First-principles data

compound & symmetry & theory & r2SCAN-calculated gap including spin-orbit effects [eV] \\
\hline
orthorhombic Ag$_{2}$NaKI$_{4}$ & I222, #23 & r2SCAN+SOC & 1.94 \\
rhombohedral calcium fluorotitanate & R$\bar{3}$, #148 & r2SCAN+SOC & 5.49 \\
triclinic C$_{4}$S$_{3}$Cl$_{4}$ & P$\bar{1}$, #2 & r2SCAN+SOC & 1.94 \\
triclinic C$_{6}$H$_{10}$O$_{3}$ & P$\bar{1}$, #2 & r2SCAN+SOC & 2.84 \\
orthorhombic CdC$_{2}$H$_{3}$PO$_{3}$·H$_{2}$O & Pmn2$_{1}$, #31 & r2SCAN+SOC & 4.57 \\
YO(NO3) & Aem2 & r2SCAN+SOC & 3.38 \\
triclinic AlAuTe$_{2}$ & P1, #1 & r2SCAN+SOC & 1.18 \\
orthorhombic BiCa$_{4}$SbS & Cmcm, #63 & r2SCAN+SOC & 0.83 \\
rhombohedral Cu$_{4}$BaP$_{10}$ & R3m, #160 & r2SCAN+SOC & 0.20 \\
monoclinic C$_{7}$H$_{15}$ClN$_{2}$O & P2$_{1}$, #4 & r2SCAN+SOC & 5.63 \\
BaNiO₂ (barium nickel oxide) & Cmcm & r2SCAN+SOC & 0.80 \\
orthorhombic HfCa$_{2}$H$_{8}$ & Imm2, #44 & r2SCAN+SOC & 2.77 \\
monoclinic In$_{2}$S$_{5}$ & C2/c, #15 & r2SCAN+SOC & 1.42 \\
monoclinic AcNO$_{5}$H$_{2}$ & P2$_{1}$, #4 & r2SCAN+SOC & 3.72 \\
monoclinic CuYTeS & P2$_{1}$/c, #14 & r2SCAN+SOC & 0.60 \\
hexagonal CuSr$_{2}$LiAs$_{2}$ & P$\bar{6}$m2, #187 & r2SCAN+SOC & 0.82 \\